According to r²SCAN+rVV10, a Cl atom (in Cl2HOTi; bonded to Ti; one of 2 alike) of the adsorbed product of the step O-TiCl3* + H2O → O-TiCl2(OH)* + HCl (earlier: TiCl4 binds at O-H and loses Cl as HCl) on amorphous InGaZnO4 surface at a coverage of 6.9 OH per nm² (adsorbate coverage of 0.86 per nm²) (remark: one small patch, and a learned potential made the glass; the surface is metastable, as it has a lower form; the product may have lower forms) has a Cl–Ti bond length of 2.25 Å and a height relative to the topmost heavy atom of the surface before adsorption of 2.5 Å.